Calculated properties

DFT-HSE06 gives rubidium hexafluoroarsenate (space group R-3, No. 148) a calculated energy band gap of 8.33 eV. DFT-r2SCAN gives interstitial He in ZrRh3Ge2 (space group Pmc21) a binding energy E_b of one inserted He atom of -2.96 eV, an excess volume of the cell with one added He atom over the pristine cell of 8.3 Å3 and a M_tot(host cell + one He atom) − M_tot(host cell) of 0.00 μ_B. DFT-r2SCAN predicts that the (100) face of magnesium cadmium telluride MgCdTe₂ (space group P-4m2, No. 115) has a surface formation energy of 0.33 J/m2. DFT-r2SCAN predicts that Y₂Ru₂Al intermetallic (space group Immm, No. 71) has a cell volume per atom of 20.0 Å3/atom. DFT-r2SCAN predicts that the hafnium gallium germanide Hf₂GaGe (space group P2₁/m, No. 11) (remark: 69% if the elements aren't told apart) has a surface area fraction of the dominant form on the equilibrium crystal shape of 35 %. HSEsol gives CaCd15Zn8Se16S8 (space group P1) a calculated band gap with SOC of 1.94 eV, a crystallographic density D_x of 5.23 g cm⁻³ and an energy relative to the most stable decomposition products of 38 meV per atom. derived from a search for surface states (r²SCAN) predicts that Be₂PN₃ (space group Cmc2₁, No. 36) has a surface band gap as a percentage of the bulk gap at the semi-local level of 94 %. r²SCAN+U predicts that Gd7LuV8F48 (space group Fm-3m) has a ΔH_f of -3.74 eV per atom. DFT-r2SCAN predicts that the (001) face of Gd₂RuGa₄Sn₂ intermetallic (space group I4/mmm, No. 139) has a WF of 3.71 eV. DFT-r2SCAN predicts that the palladium platinum sulfide Pd₃PtS₄ (space group P4₂/m, No. 84) has a calculated energy band gap of 0.18 eV. DFT-r2SCAN gives the calcium magnesium iridium oxide Ca₇MgIr₁₆O₄₈ (space group P-1, No. 2) (remark: with spin-orbit coupling) an energy relative to the most stable decomposition products of 36 meV per atom. r²SCAN+rVV10 gives Ca₄As₂Te (space group I-42d, No. 122) a crystallographic density D_x of 3.91 g cm⁻³, an energy relative to the most stable decomposition products of -12 meV per atom and a cohesive energy E_c of 4.05 eV per atom. r²SCAN+U predicts that Fe11Ti5O24 (space group P1) has a ΔH_f of -2.24 eV per atom. DFT-r2SCAN gives CaZrGe2O7 (space group C2/c) a ΔH_f of -2.66 eV per atom. DFT-r2SCAN predicts that Ta₂Re₃Mn intermetallic (space group P6₃/mmc, No. 194) has a cell volume per atom of 15.7 Å3/atom. DFT-r2SCAN predicts that Ba₅Si₈O₂₁ (space group C2/c, No. 15) (remark: with most of the surface rearranged) has an elongation ratio of the Wulff shape of 1, a flatness of the crystal's equilibrium form of 1.246, a surface area fraction of the dominant form on the equilibrium crystal shape of 30 %, an average surface energy of the equilibrium crystal shape of 0.96 J/m2, an E_form (5 nm NP) of -3.065 eV per atom and a sphericity of the Wulff shape of 0.89. G0W0 with spin-orbit coupling gives the magnesium mercury cadmium selenide Mg₂HgCdSe₄ (space group I-42m, No. 121) a calculated energy band gap of 2.28 eV. DFT-r2SCAN gives the (100) surface of Ga16Ge8TeS7 (space group I-4) (remark: may be polar) a surface formation energy of 0.71 J/m2. DFT-r2SCAN gives the (21-31) surface of Sm2Rh3Zn (space group R-3m) a WF of 3.35 eV. DFT-r2SCAN predicts that the point defect Brᵢ in hafnium aluminum carbide Hf₂Al₄C₅ (space group R-3m, No. 166) (remark: with one C atom pushed out of its site) has an excess volume of the cell with one added Br atom over the pristine cell of 28.0 Å3. DFT-r2SCAN gives the (111) surface of Fe2BeSi (space group I4/mmm) a surface formation energy of 2.38 J/m2. DFT-r2SCAN predicts that the copper scandium tungsten oxide CuScW₂O₈ (space group C2/c, No. 15) has an E_f(V_O) at the surface of 4.71 eV. DFT-r2SCAN gives the (311) surface of Th2Ir6B (space group Fm-3m) a WF of 4.04 eV. DFT-r2SCAN predicts that the (100) face of lanthanum palladium oxide LaPd₂O₄ (space group I4₁/a, No. 88) has a surface formation energy of 1.45 J/m2. DD-RSH-CAM with spin-orbit coupling predicts that GaGeO₃ (space group P-31m, No. 162) has a calculated smallest vertical gap relative to the band gap E_g, both from DD-RSH-CAM of 0.05 eV. DFT-r2SCAN gives the (100) face of cobalt nickel silicide CoNi₃Si₈ (space group Pm-3m, No. 221) (no spin) a surface formation energy of 1.96 J/m2. r²SCAN+rVV10 predicts that Bi₂O₆S (space group C2/c, No. 15) has a ΔH_f of -1.55 eV per atom. DFT-r2SCAN predicts that Na2MgSn (space group P63/mmc) has a B_0 of 26 GPa. r²SCAN+U gives the barium strontium titanium oxide BaSr₃Ti₄O₁₂ (space group P4/mmm, No. 123) a net magnetic moment μ of 0.00 μ_B/atom. r²SCAN+rVV10 predicts that InGe₂SbTe₅(01-13) surface (space group P3m1, No. 156) has a surface formation energy of 0.38 J/m2. r²SCAN+rVV10 predicts that MgCdTeS (space group P3m1) has a calculated energy band gap of 1.34 eV. DFT-r2SCAN gives the (221) face of Zr₃Sn₂ intermetallic (space group P4/mbm, No. 127) a surface formation energy of 1.46 J/m2.